First-principles data

| formula | symmetry | system | theory | remark | result |
|---|---|---|---|---|---|
| reaction MoO(Cp)* → MoO* + (Cp)* on Mo(111) | - | - | rev-vdW-DF2 | this method puts whole depositions too far uphill | reaction energy (each species adsorbed separately) 0.03 eV |
| bare C54-TiSi2(001) | - | F atom (bonded to Si, and to Ti of the surface; one of 2 alike) of intact adsorbed SiF4, coverage 0.64 per nm² | PBEsol ΔSCF on r2SCAN+rVV10 geometries | not checked against measurements; the thin slab distorts; the surface is metastable, as it has a lower form; a bond of the surface opens | core-level F 1s binding-energy shift (relative to F bonded to Si in gaseous SiF4, after adding the adsorbate-free surface's work function) -4.93 eV |
| normal-density amorphous SiO$_2$ generated by bond switching | - | one H2O molecule, at one cell's bottleneck, in a ring of 7 Si and 7 O atoms, centred 2.37 Å from the nearest atom of the undisturbed glass, closest contact H to O 1.72 Å, at the transition state | r2SCAN+rVV10 | the glass is a bond-switching model | harmonic wavenumber of the guest with the glass held still (7th highest mode) 300 cm-1; harmonic wavenumber of the guest with the glass held still (8th highest mode) 260 cm-1 |
| antipolar Pbca HfO$_2$ (100) slab in vacuum (6 cation layers) | - | indexed on a 10.0 × 5.2 × 5.0 Å cell, with 1 × (3 O replaced by 2 N) on each face per 26 Å² cell | r2SCAN+rVV10 | not checked against measurements | mean bond length of N bound to 4 cations (at the surface) 2.15 Å; mean Bader charge of N bound to 4 cations (at the surface) -1.72 e; mean bond length of O bound to 2 cations (at the surface) 2.02 Å; mean Bader charge of O bound to 2 cations (at the surface) -1.30 e |
| formation of the NH$_3$⁺/InH$_2$⁻ ion pair in electron collisions with free InH$_2$(NH$_3$) molecules | - | - | ωB97M-V//ωB97X-D3(BJ) | not checked against measurements | thermochemical threshold energy at 0 K 9.34 eV |
| gaseous SiHCl | - | name: chlorosilylene | ωB97X-D3(BJ) | - | zero-point energy 0.213 eV |
| mono-F-terminated Si(111), one F per top-layer Si | - | etch step (*Si)3Si• + XeF2(g) → (*Si)3SiF + XeF(g) (the dangling bond taking F from XeF2), 1.15 nm² cell | RPBE//r2SCAN+rVV10 | not checked against measurements | adsorption energy before reaction (negative if bound) 0.29 eV; reaction energy (from the separated reactants to the separated products) -2.86 eV; reaction energy (from the separated reactants to the adsorbed products, before desorption) -2.80 eV; desorption energy of the gaseous product -0.06 eV |
| wurtzite GaN | - | defect pair of the H interstitial and a Fe substitutional on Ga, charge +1, spin 5/2, about C3v symmetry, nucleus: N with 1 H at 1.01 Å and 3 Ga at 1.95 Å, 3.06 Å from the atom with the most spin | r2SCAN on HSE06 geometries | - | quadrupole coupling eQVzz/h of ¹⁴N 1.74 MHz; net spin on the atom (in its Voronoi cell) 0.025 electrons |
| low-density a-InGaZnO$_4$ model with ρ = 4.75 g·cm⁻³ | - | O atom (bonded to 3 Ga; 3.65 Å from the defect) at interstitial H (charge +1; as a hydroxyl; nearest metals Zn at 2.6 Å, In at 2.6 Å, In at 2.7 Å, Ga at 3.3 Å and Ga at 3.6 Å) | HSE06 on r2SCAN geometries | such values missed their lab check; a learned potential made the glass; includes a lasting rearrangement of the glass | quadrupole coupling C_Q of ¹⁷O 5.28 MHz |
| amorphous Ga-Zn mixed oxide with a molar Ga-to-Zn ratio of 1:2 | - | Ga atom (bonded to 5 O at 1.84 to 2.01 Å), defect-free, quenched sample 1 | r2SCAN with semicore states | such values missed their lab check; a learned potential made the glass | quadrupole coupling C_Q of ⁷¹Ga 11.9 MHz |
| polar orthorhombic (Pca21) HfO2 with Si on 6.25% of the cation sites and uncompensated vacancies on 1.56% of the O sites | - | stress-free, one quasi-random Hf30Si2O63 cell, single domain, axis 1 the long one and 3 along the polarization as counted from fluorite | DFT-PBEsol | not checked against measurements | piezoelectric constant d33 -3.0 pm/V; piezoelectric constant d31 -4.4 pm/V; piezoelectric constant d32 -0.6 pm/V; piezoelectric constant d15 -6.6 pm/V; piezoelectric constant d24 10.7 pm/V; piezoelectric constant d33,f of a clamped film (along c) -4.45 pm/V |
| 3C-SiC | F-43m | Pt on Si's site, charge +2, no free-carrier scattering | PBEsol (partly with r2SCAN force constants) + T-matrix and Boltzmann transport | the same calculation in r2SCAN missed its lab check on dopants that give free carriers; the defect's scattering is probably a little low; from a small supercell, whose images affect the defect strongly | lattice thermal conductivity at 300 K (1e17 defects/cm³) 478 W/(m K); lattice thermal conductivity at 300 K (1e18 defects/cm³) 451 W/(m K); lattice thermal conductivity at 300 K (1e19 defects/cm³) 350 W/(m K); lattice thermal conductivity at 300 K (1e20 defects/cm³) 156 W/(m K) |